First-principles data

Task: estimate the transition-state theory on rev-vdW-DF2//r²SCAN+rVV10 result for the reaction [C2H2O2]H* + RuO4 → [C2H2O2]ORuO2(OH)* at a full inhibitor layer of acetic acid (bound by AcOH + OH* → C2H3O2* + H2O; 0.7 per nm²) on methylated amorphous SiO2 (a model of SiOCH), with 2.8 Si-CH3 and 1.4 OH per nm² (1.45 nm² cell, gas at 10 Pa) (remark: not checked against measurements; one patch of a glass that a learned potential made; the product can fall back, so it assumes a further step that takes 1 s; the slab may have a lower form; with estimated vibrations).
Answer: common logarithm of the net per-site reaction rate in s⁻¹ at 150 °C, competition from other reactions ignored -10.2, common logarithm of the net per-site reaction rate in s⁻¹ at 250 °C, competition from other reactions ignored -8.7 and common logarithm of the net per-site reaction rate in s⁻¹ at 350 °C, competition from other reactions ignored -9.2